First-principles data

- tetragonal In4N2PAs (space group P-42m, #111): DFT (PBEsol) (remark: without LO-TO splitting) highest Γ-point phonon frequency 441 cm^-1